First-principles data

H(ads) on Mo(321) carrying 1.8 preadsorbed ethylbenzene molecules per square nanometre, 1.67 nm² cell, PhEt: ethylbenzene / rev-vdW-DF2 (remark: this method missed its lab check on clean surfaces; the clean surface's cell may differ in width) / shift in adsorption energy vs. the clean surface (positive if weaker): 0.02 eV
TaSi2 (tantalum disilicide) in P6_222, Cd diffusion by exchange with a vacancy, on Si's site, paired with a vacancy of Si / DFT (r2SCAN) (remark: this method missed its lab check) / extrinsic diffusion activation energy (fixed vacancy concentration): 0.81 eV
the product complex of the gas-phase ligand exchange Ta((CH3)3CN)(N(CH3)2)3 + Al(CH3)2Cl → Ta((CH3)3CN)(N(CH3)2)2Cl + Al(N(CH3)2)(CH3)2, singlet / PW6B95-D3(BJ)//ωB97X-D3(BJ) (remark: not checked against measurements) / H − H(separated reactants) at 298 K: -197.6 kJ mol⁻¹
GaN (gallium(III) nitride), Mn_Ga–Zn_Ga center, charge +1, spin 1, about Cs symmetry, nucleus: Ga with 4 N at 1.93 to 2.03 Å, 3.2 Å from the atom with the most spin / DD-PBE0 on HSE06 geometries / ⁶⁹Ga quadrupolar coupling constant CQ: 26.0 MHz / net spin within the atom's Voronoi cell: 0.007 electrons
a Si dangling bond (backed by three O) with added F near the interface of nitrided SiO2 on Si0.75Ge0.25(110) strained to Si, 6.1 Å into the amorphous SiO2 from interface 1 / hybrid DFT (HSE06) (remark: one site in one model; shallow levels aren't counted; a lower structure may be missing) / q (E_VBM ≤ EF ≤ E_CBM, Si0.75Ge0.25): 0.00 e
La2O3(0001) (hexagonal phase, clean surface), S atom (in SH; bonded to H, and to 3 La of the surface) of reacted H2S (split into SH (on La) and H (on O)), coverage 0.83 per nm² / HSE06 ΔSCF on r²SCAN+rVV10 geometries (remark: not checked against measurements; other products may be lower; a little less sure, as it converged slowly) / S 2p3/2 chemical shift referenced to the sulfur atom bonded to 2 H in the free H2S molecule: -4.09 eV
β-silicon nitride in P6_3/m, Ir_Si, charge 0, spin 1/2, about Cs symmetry, nucleus: N with 2 Si at 1.69 to 1.71 Å and 1 Ir at 1.97 Å, 1.97 Å from the atom with the most spin, mean of 2 alike / hybrid DFT (HSE06) / ¹⁴N HFC principal value Aii (lowest in magnitude): 0.50 MHz / principal component of A(¹⁴N) with the second-largest magnitude: -1.27 MHz / largest-magnitude principal component of the nitrogen-14 hyperfine interaction: 14.9 MHz / core-polarization correction to the ¹⁴N Fermi-contact hyperfine coupling: -4.10 MHz
WSi2 (tungsten disilicide) in I4/mmm, free-standing wire, 2 nm across and running along [110],, 106 atoms per repeat, as W36Si70 / DFT (r2SCAN) (remark: not checked against measurements) / excess energy with respect to bulk at 0 K with metallic tungsten as the reference for surplus atoms: 0.442 eV/atom / E_excess/A_nominal at 0 K (surplus atoms vs. metallic W): 2.63 J/m^2
gaseous Ti2(C8H14NO2)2(OiPr)6 in the saturated vapor over solid Ti2(C8H14NO2)2(OiPr)6 (C8H14NO2 has SMILES COCCN=C(C)C=C(C)[O-]), molecular crystal, space group P-1, 1 formula unit per primitive cell, hypothetical packing copied from the Zr analogue / r²SCAN-D4//rev-vdW-DF2 (remark: the same calculation in rev-vdW-DF2 missed its lab check on differences between like compounds; melting and decomposition are ignored; this method overstates metal-organics' vapor pressures, on average over tenfold; a very soft mode may overstate the entropy and pressure) / vapour-phase mole fraction at the temperature where the vapour pressure reaches 1 Torr: 1e-08
NbSi2 (niobium disilicide) in P6_222, freestanding 0.79-nm-thick (10-10)-oriented thin film, 11 atomic layers, both faces Si-terminated and cut 0.66 Å above the next Si layer, 300 K, current along [0001] / RPBE on rescaled r²SCAN geometries (remark: not checked against measurements) / width-normalized ballistic conductance: 3.97 G₀/nm / G_ballistic/A: 0.388 ×10¹⁵ S/m² / per-area ballistic conductance ratio (G/A)/(G/A)_bulk: 1.14 / σ/σ_bulk in the constant relaxation time approximation with τ = τ_bulk: 0.524
substitutional Mg at the Zr site 4.6 Å below the Si-terminated ZrSi2(021) surface, axes c < a < b / rev-vdW-DF2 / vertical position of Mg above the clean surface's outermost atoms: -4.57 Å / Mg off-centering distance: 0.07 Å / nearest-neighbor Mg–Si distance: 2.72 Å / Bader charge of the magnesium atom: 1.56 e / maximum displacement of the host atoms: 0.09 Å
a-In–Ga–Zn–O with cation ratio In:Ga:Zn = 1:3:6, O atom (of those within 4 Å) whose 1s level changes most at an O vacancy (charge +2) / HSE06 on r²SCAN geometries (remark: such values missed their lab check; a learned potential made the glass; some sites aren't minima in HSE06; most sites include a lasting rearrangement of the glass) / site-averaged magnitude of C_Q for ¹⁷O coordinated to 1 Ga and 2 Zn (3 sites): 4.49 MHz / site-averaged magnitude of C_Q for ¹⁷O coordinated to 1 Ga and 3 Zn (6 sites): 2.60 MHz / mean abs(C_Q) of ¹⁷O over 4 sites coordinated by 1 In, 1 Ga and 1 Zn: 4.88 MHz / mean abs(C_Q) of ¹⁷O over 7 sites coordinated by 1 In, 1 Ga and 2 Zn: 2.71 MHz / site-averaged magnitude of C_Q for ¹⁷O coordinated to 1 In and 3 Zn (3 sites): 2.21 MHz / average absolute quadrupolar coupling constant C_Q of O-17, 3 sites bonded to 4 Zn: 2.54 MHz
aqueous cleavage of the In-O bond of In(OH)2(H2O)-OZn(OH)(H2O)2 (a cluster model of an oxide of In, Ga, Zn or Sn, such as IGZO or ITO) by acid hydrolysis with H3O⁺, 3 further explicit waters, etchant at 1 mol/L, hydrolysis / r²SCAN-D4/SMD//B3LYP-D4 (remark: this method missed its lab check; the change with temperature is unreliable; the metal has fewer neighbors than in many solids, so may react far more easily than its film; the metal may hold too few waters; ωB97M-V's barriers on metals are below measured ones; forms with a further bridge, which can be much lower, were left out) / per-bond log10 TST rate (rate in s⁻¹) for 1 M etchant at T = 80 °C: 8.1 / per-bond log10 TST rate (rate in s⁻¹) for 1 M etchant at T = 160 °C: 8.7
interstitial Zn in amorphous Cu50Ta50, relaxed from the largest voids, mean over sites / PBEsol on r²SCAN geometries (remark: the same calculation in r2SCAN missed its lab check; a learned potential made the glass; single hops understate the barrier to diffusion) / lowest single-hop migration barrier: 0.86 eV
In_Si near the a-SiO2/a-InGaZnO4 interface (model 2), 3.0 Å into the amorphous SiO2 from interface 1, at a site bonded to 4 O / HISS (remark: one site in one model; shallow levels aren't counted; a charge that is stable in HSE06 wasn't tried in r2SCAN) / stable charge state at the a-InGaZnO4 VBM: 1 e / equilibrium defect charge in the n-type limit, EF = EC of amorphous InGaZnO4: -1 e
Pt in Fm-3m, Ni on Pt's site next to a vacancy of Pt, in the lowest form on its migration path / RPBE (remark: a rival form or path lies close; the same calculation in PBEsol missed its lab check) / lowest eigenvalue of the elastic dipole tensor (positive for lattice expansion): -15.6 eV / intermediate principal elastic dipole component (sign convention: positive = expansive): -15.3 eV / largest eigenvalue of the defect force-dipole tensor (positive when the defect expands the lattice): -15.3 eV